DFT results

Cu(hfac)(cod) adsorbed on Al-terminated θ-CuAl2(001) precovered with 15.9 Al per nm², 1.83 nm² cell, cod: 1,5-cyclooctadiene, hfac: hexafluoroacetylacetonate / RPBE//rev-vdW-DF2 (remark: the same calculation in rev-vdW-DF2 missed its lab check on clean surfaces; the surface itself rearranges; a bond is so stretched that an adsorbate may be little more than its pieces; an adsorbed state may be short-lived; it may split as it lands; the clean surface was searched harder than the layer) / E_ads − E_ads(clean surface), positive if weaker -0.08 eV
additional molybdenum atom in the amorphous Al3O3N matrix, q = +2 e, Fermi level in mid-gap, arithmetic mean over the global-minimum sites of the cells / DD-PBE0 on r2SCAN geometries (remark: not checked against measurements; a learned potential made the glass) / dissolution energy with respect to a free Mo atom -2.71 eV